DFT results

180° domain wall on the (10-10) plane in wurtzite ZnO, m-plane IDB*, +1% basal-plane biaxial strain by HSE06 on r2SCAN+rVV10 geometries (remark: not checked against measurements) -> domain wall formation energy per unit area 136.3 mJ/m², domain-wall migration barrier per unit area 201.8 mJ/m²
180° domain wall on the (100) plane of Pca2_1 ZrO2, half-cell-shifted polar layers with the tetragonal pattern kept, -2% in-plane biaxial strain, plane ⊥ polar axis by r2SCAN+rVV10 (remark: not checked against measurements; the cell's two walls may interact) -> domain wall formation energy per unit area 407.6 mJ/m², Em of the whole wall for one step, with O retained in its cation tetrahedron 5.3 mJ/m², critical field for rigid domain-wall motion at 0 K with oxygen remaining in its cation tetrahedron 0.59 MV/cm
180° domain wall on the (110) plane of Pca2_1 Hf0.5Zr0.5O2, a twin that exchanges a and b, by the operation (b,a,-c), cations ordered in planes that alternate along c by r2SCAN+rVV10 (remark: not checked against measurements) -> domain wall formation energy per unit area 520.3 mJ/m², Em of the whole wall for one step, with O retained in its cation tetrahedron 106.7 mJ/m², critical field for rigid domain-wall motion at 0 K with oxygen remaining in its cation tetrahedron 13 MV/cm, polarization jump across the domain wall, O kept within its cation tetrahedron 107.8 μC/cm², interfacial expansion normal to the DW 5 pm
180° domain wall on the (100) plane of Pca2_1 HfO2, ε_biaxial = -2% in the plane perpendicular to the polar axis, tetragonal pattern preserved, polar layers in register by DFT-r2SCAN (remark: not checked against measurements) -> domain wall formation energy per unit area 299.6 mJ/m², Em of the whole wall for one step, with O retained in its cation tetrahedron 89.8 mJ/m², polarization jump across the domain wall, O kept within its cation tetrahedron 117.5 μC/cm²
180° domain wall on the (10-10) plane in wurtzite GaN, m-plane IDB*, +5% basal-plane biaxial strain by DFT-PBEsol (remark: not checked against measurements) -> domain wall formation energy per unit area 232.9 mJ/m², domain-wall migration barrier per unit area 371.0 mJ/m², domain-to-domain polarization change, ΔP 234.3 μC/cm²